When InAl2ScN4 (Cm, No. 8) is calculated with revTPSS (remark: doubtful: it includes the strain energy of another functional's geometry), the Sc3InN4–Al3InN4 mixing energy (C2/m endmembers as reference) is 56.51 meV per atom.